Calculations on the band of the symmetric Ga-N stretch of N bonded to three Ga and Hf (mixed with the skeletal bend at Ga bonded to four N; 2 modes per cell) at the reacting site after the step Hf(NMe2)4 → Hf(NMe2)3* + NMe2* on bare GaN(10-10) surface with no adsorbates (A_cell = 1.0 nm²) with r²SCAN+rVV10 (remark: not checked against measurements; the product may have lower forms) yield an infrared intensity per cell for polarization perpendicular to the surface of 0.9 km/mol.
Calculations on outward diffusion of B at the ferromagnetic Ni(111) surface (2.1 B atoms/nm², from its most stable site up to 2.15 Å deep to that on the surface) with BEEF-vdW + harmonic transition-state theory on rescaled rev-vdW-DF2 geometries and vibrations (remark: not checked against measurements) yield a log₁₀(k/s⁻¹) at 200 °C of -2.3, a log₁₀(k/s⁻¹) at 300 °C of 0.5 and a log₁₀(k/s⁻¹) at 400 °C of 2.4.
Calculations on the gas-phase reaction CoCp2 + SiCl(OSiH3)3 → CoCpCl + Si(OSiH3)3(cyclo[CHCHCHCHCH]) (second reactant: a molecular model of a chloride; surface modeled: silica) with r²SCAN-D4//ωB97X-D3(BJ) (remark: not checked against measurements; part of the path wasn't followed, so the barrier may be higher) yield an activation enthalpy at 298 K relative to the separated reactants on the doublet surface of 137.4 kJ mol⁻¹.
Calculations on InAlP2 (P-4m2) with Se on 3.12% of the P sites (6.8×10²⁰ cm⁻³) (ordered alloy, periodic array of neutral dopants, at the undoped r2SCAN lattice, no spin-orbit coupling) with r2SCAN meta-GGA (remark: the same calculation in HSE06 missed its lab check) yield a computed host band gap change from the same number of free electrons alone (jellium countercharge, no dopant atoms) of -0.010 eV.
With HSE06 hybrid DFT, we obtain for the Mg-Be pair (Mg_Si–Be_Si) in 4H-SiC (4H polytype, charge 0, spin 1, on the hexagonal site of Si and the hexagonal site of Si, about C1 symmetry, nucleus: C with 3 Si at 1.85 to 1.86 Å and 1 Mg at 2.16 Å, 3.39 Å from the atom with the most spin) (remark: may be spin-contaminated) a smallest-magnitude principal value of the ¹³C hyperfine tensor of 4.28 MHz, a ¹³C hyperfine tensor eigenvalue with the second-largest absolute value of 5.52 MHz, a ¹³C hyperfine principal value A_zz (largest in magnitude) of 56.8 MHz and a core polarisation term of the ¹³C isotropic HFCC of -21.0 MHz.
Calculations on an ordered alloy with Cd substituting for 1 of 16 Mo atoms in Mo (No. 229) (uncharged Mo15Cd ordered cell, symmetry Pm-3m, pulled along [100] under uniaxial stress) with r2SCAN meta-GGA yield an ε_trans along [010] at ε_axial = +1% of -0.3 %, an ε_trans along [010] at ε_axial = +2.5% of -0.7 %, an ε_trans along [010] at ε_axial = +5% of -1.4 %, an ε_trans along [010] at ε_axial = +7.5% of -2.1 %, an ε_trans along [010] at ε_axial = +10% of -2.9 % and an ε_trans along [010] at ε_axial = +11.2% of -3.3 %.
With r²SCAN with semicore states, we obtain for an In atom (bonded to 5 O at 2.01 to 2.58 Å) in amorphous InGaZnO_x (In/Ga/Zn molar ratio 2/3/1) (melt-quench model no. 8, without defects) (remark: such values missed their lab check, which had only other elements; a learned potential made the glass) a C_Q(¹¹⁵In) of -299 MHz.
Calculations on Ni(tmeda)Cl2 adsorbed on Al-terminated Ni2Al3(10-11) (tmeda: tetramethylethylenediamine) with detailed balance with unit sticking on rev-vdW-DF2 (remark: this method missed its lab check on binding energies) yield a log₁₀ of the desorption rate coefficient in s⁻¹ at 200 °C of -34.3, a log₁₀ of the desorption rate coefficient in s⁻¹ at 300 °C of -25.3 and a log₁₀ of the desorption rate coefficient in s⁻¹ at 400 °C of -19.0.
Calculations on tetragonal (P4mm) PbZr0.5Ti0.5O3(001) sandwiched between SrO-terminated SrVO3(001) electrodes under short-circuit conditions (17 cation planes thick, ending in (Zr,Ti)O2, ordered alloy, cubic perovskite SrVO3 strained to fit the film, abrupt single-domain model, planes counted from the interface that the polarization points away from) with r²SCAN+rVV10 (remark: not checked against measurements) yield a layer-resolved density of states at E_F for cation layer 1 of 0.00078 per eV per cation, a layer-resolved density of states at E_F for cation layer 2 of 8e-05 per eV per cation, a layer-resolved density of states at E_F for cation layer 3 of 1.2e-05 per eV per cation, a layer-resolved density of states at E_F for cation layer 4 of 1.9e-06 per eV per cation, a layer-resolved density of states at E_F for cation layer 5 of 4.9e-07 per eV per cation and a layer-resolved density of states at E_F for cation layer 6 of 4.8e-08 per eV per cation.
Calculations on the reaction SiH(CH3)3* → SiH(CH3)2* + CH3* on Ru(0001) precovered with 5.9 Cl per nm² (1.02 nm² cell) with r²SCAN+rVV10//rev-vdW-DF2 (remark: the same calculation in rev-vdW-DF2 missed its lab check on clean surfaces' barriers; the barrier may be too high, as the path starts above the reactants' lowest state; any barrier to entering the layer is left out; only an estimate, as no saddle converged) yield an apparent activation energy relative to the gas-phase reactant of -0.28 eV.
With harmonic transition-state theory on r²SCAN+rVV10//rev-vdW-DF2, we obtain for the reaction Co(acac)3* → Co(CH3C(O)CHC(CH2)O)(acac)2* + H* on Co/Si-terminated CoSi(100) precovered with 2.6 CH3 per nm² (1.56 nm² cell, acac: acetylacetonate) (remark: the same calculation in rev-vdW-DF2 missed its lab check on clean surfaces' barriers; any barrier to entering the layer is left out; the slab's lower magnetic state isn't used; may be too fast, as any rise to the separated fragments isn't counted) a log₁₀ of the reaction probability per gas-surface collision at 300 °C, without blocking by the layer of 0.0.
With RPBE, we obtain for a single Rh atom adsorbed on a two-monolayer pseudomorphic Rh film on Cu(111) (remark: the same calculation in r2SCAN+rVV10 missed its lab check on metal adatoms; the adatom is partly embedded, or the surface buckles under it; the added element's arrangement is assumed) an adatom adsorption energy E_ads (gas-phase atom as zero, negative if bound) of -3.688 eV.
With r²SCAN+SOC + a Boltzmann size-effect model, we obtain for Ni3Sn4 (No. 12) (monocrystalline, zero surface specularity, mean over crystallographic orientations) (remark: not checked against measurements; its bulk resistivity comes from a calculation that missed its lab check) a 295 K resistivity of a square nanowire, 5 nm × 5 nm cross-section of 50.2 μΩ cm, a 295 K resistivity of a square nanowire, 10 nm × 10 nm cross-section of 32.9 μΩ cm, a 295 K resistivity of a square nanowire, 20 nm × 20 nm cross-section of 24.2 μΩ cm and a 295 K resistivity of a square nanowire, 50 nm × 50 nm cross-section of 19.0 μΩ cm.
With B3LYP-D4/C-PCM, we obtain for the first intermediate in the aqueous cleavage of the Si-H bond of Si(SiH3)(OH)2-H (a cluster model of silicon) by NH2O⁻ (3 further explicit waters, etchant at 1 mol/L, associative path; at this point: adduct) a Si–H(leaving group) distance of 1.498 angstrom.
Calculations on diffusion of the interstitial F in bulk C11b MoSi2 with DFT (PBEsol) (remark: not checked against measurements) yield a barrier to migration of 0.24 eV.
With HSE06 ΔSCF on r²SCAN geometries, we obtain for an O atom (neighbours Ga at 1.83 Å (which has 4 O), Ga at 1.88 Å (4 O), In at 2.18 Å (6 O); 2.45 Å from the defect) at interstitial H (charge -1; as H on metal; nearest metals Ga at 1.5 Å, Ga at 2.6 Å, Ga at 2.9 Å, In at 2.9 Å and Ga at 3.0 Å) in amorphous oxide of In and Ga in the atomic ratio 1:1 (remark: not checked against measurements; a learned potential made the glass; usually not the lowest form at this charge; includes a lasting rearrangement of the glass; without the cell's charged background, about 0.2 eV higher per unit of positive charge) an E_B(O 1s) − ⟨E_B(O 1s, defect-free film)⟩ of -0.40 eV.
With TASK on r²SCAN geometries, we obtain for AlN (space group P63mc) doped with 3.0×10²¹ cm⁻³ Ge (6.25% of the Al sublattice) (periodically repeated neutral dopants, lattice constants fixed at the undoped r2SCAN values, no SOC) (remark: not checked against measurements) a computed undoped band-gap energy E_g0 of 5.876 eV.
Calculations on single Cs atom on suspended single-layer GaSe with one V_Se in the top face (binding site reached from above, in-plane periodic sheet, 63 atoms per cell excluding the adatom) with r²SCAN+rVV10 yield a highest occupied level relative to vacuum on the atom side of -3.80 eV and a LUMO level, with the atom-side vacuum level as zero of -3.24 eV.
With HSE06 hybrid DFT, we obtain for a Fe interstitial (Fe_i) in MgAl2O4 spinel (using elemental reference phases for the atomic chemical potentials) (remark: a lower state may be missing; a hybrid suits this metal reservoir poorly; not checked against measurements) a formation energy with the Fermi level at midgap of 3.77 eV, an energetically most favorable charge state, Fermi level halfway between VBM and CBM of 2 e, a formation energy (charge +3, Fermi level at VBM) of -5.27 eV, a formation energy (charge +2, Fermi level at VBM) of -3.41 eV, a formation energy (charge +1, Fermi level at VBM) of 1.42 eV and a formation energy (charge 0, Fermi level at VBM) of 8.00 eV.
With HISS + one-dimensional multiphonon theory with HSE06 coupling, we obtain for the H-Hf pair (H_i–Hf_Al) in alpha-Al2O3 (total spin moment of 0 μB in the +2 charge state and 1 μB in the +1 charge state, with a metastable structure in the +2 charge state) (remark: one charge is never the lowest (negative U); the pair isn't bound at some charges; one vibration describes it poorly; depends on where the coupling is taken; such values missed their lab check badly, and real capture can be far faster) a direct multiphonon hole capture cross-section at 300 K, charge state +1 of 7.1e-19 cm².
Calculations on free-standing monolayer h-BN with a four-atom hole (one N and its three neighbours) (N = 68 atoms in the sheet's supercell) with r²SCAN+rVV10 yield a net spin magnetic moment μ_s of 0.00 μB, a radius of the widest straight channel through the sheet (to the nuclei) of 2.30 Å, an out-of-plane buckling of 0.00 Å and a largest displacement of an atom as the defect relaxes of 0.48 Å.
Calculations on an oxygen vacancy located in the (110) 180° domain wall of tetragonal PbTiO3 (film lattice parameters a and b pinned to SrTiO3, defect charge +2, on site (0.5, 0.5, 0) of the non-polar prototype cell, one defect in every 91 Å² of wall plane) with r²SCAN+rVV10 (remark: not checked against measurements; uncorrected for its images' field, which can attract the wall) yield a domain-wall step barrier through the defect, easier direction of 0.027 eV, a migration barrier for the domain-wall step through the defect, harder direction of 0.028 eV, an overall DW propagation barrier across the defect site (easier direction) of 0.614 eV and an E_a for domain-wall motion past the defect (overall, hard direction) of 0.615 eV.
Calculations on the reaction SiH3N(CH3)2* → N(CH3)2* + SiH3* on Ni-terminated δ-Ni2Si(100) (axes b < a < c) precovered with 5.7 CO per nm² (1.05 nm² cell) with harmonic transition-state theory on optB88-vdW//rev-vdW-DF2 (remark: the same calculation in rev-vdW-DF2 missed its lab check on clean surfaces' barriers; the layer rearranges into a higher form than its reference, and a lower one may exist; only an estimate, as no saddle converged; may be too fast, as any rise to the separated fragments isn't counted) yield a log₁₀ of the reaction probability per gas-surface collision at 300 °C, without blocking by the layer of -0.6.
Calculations on NiAl3 (No. 62) (cementite structure with lattice parameters c < a < b, shear on the (010) plane in the [100] direction, remaining stresses relaxed to zero) with r2SCAN meta-GGA yield a frequency of the softest zone-centre optical mode under 21% shear strain (negative values denote imaginary modes) of 2.40 THz.